We ran r²SCAN on an O atom (bonded to 3 In and 1 Ga; 2.78 Å from the defect) at an O vacancy holding two H (charge 0; as two H on metals; the missing O was bonded to 2 In and 1 Ga; nearest metals Ga at 1.8 Å, In at 2.3 Å, Zn at 2.8 Å, In at 2.9 Å and Zn at 3.5 Å) in amorphous InGaZnO4 (cooled at 270 K/ps) (remark: not checked against measurements; a learned potential made the glass; includes a lasting rearrangement of the glass; with the core hole its sign may differ) and found that its O 1s XPS binding energy shift (initial-state approximation) referenced to the mean of all O sites in the defect-free film is 0.40 eV and its initial-state O 1s core-level binding energy shift relative to the same atom in the defect-free structure is -0.23 eV.

When PO on Si-terminated CoSi2(111) is calculated with rev-vdW-DF2, the net charge of the adsorbed species by Bader analysis is -1.02 e, the change in work function due to adsorption of one adsorbate per 1.12 nm² is 0.11 eV and the highest harmonic wavenumber of the adsorbate is 678 cm⁻¹.